Simulation summary

InCsB2N2 (P-6m2, hexagonal); r2SCAN+rVV10; total magnetic moment per atom: 0.0 μB/atom
V2NiO6 (Pbcn, orthorhombic); HSEsol; calculated band gap: 3.9 eV
Al2Mg3Si3N8 (P2_1, monoclinic); HSE06; calculated band gap: 4.8 eV
Al12O17 (P6_3mc, hexagonal); r2SCAN; cell volume per atom: 11 Å³/atom
Ti4LuGd3O14 (R-3m, rhombohedral), ion: O, by: vacancy, directions: 1; a search for hops corrected in HSE06 (with a learned potential, which alone relaxed some or all structures) (remark: here with no correction for the supercell's size); Em(V_O) along the lowest-barrier path (HSE06): 0.21 eV
Mo8ScPr4Li3O32 (C2, monoclinic); r2SCANh (remark: 4f moments left out; the magnetic order is undecided); highest magnetic moment on any atom: 0.43 μB; saturation magnetization: 0.04 T; magnetic energy difference ΔE = E_other − EFM (lowest-energy other order): 0.0 meV per magnetic atom
BN2S2OF7 (P2_1/m, monoclinic); DD-r2SCANH; offset of the lowest direct gap above the band gap computed with DD-r²SCANH: 0.02 eV
HfTiCu (P63/mmc), (11-24) surface; r2SCAN; specific surface energy: 1.8 J/m²
Sc5SeS4 (R-3m); r2SCAN; bulk modulus B0: 102 GPa
W4BaN6 (Pmm2, orthorhombic); r2SCAN+rVV10; total magnetic moment per atom: 0.0 μB/atom
MoGaO2 (P2/c, monoclinic); r2SCAN; E_f: -1.4 eV/atom
(010) SnGa2O4 surface (Ama2, orthorhombic); r2SCAN; specific surface energy: 0.8 J/m²
FeVO4 (Cmcm); HSE06; E_f: -2.1 eV/atom; vs measured: FeVO4 (P-1): formation enthalpy -277.72 kcal/mol (298 K)
AgZn3PdP3O12 (C2/c, monoclinic); r2SCAN+rVV10; bulk modulus B0: 144 GPa
Ta3IrAl2 (P6/mmm), (10-10) surface; r2SCAN; specific surface energy: 2.4 J/m²
Au2CuAl (Fm-3m); r2SCAN; calculated band gap: 0.0 eV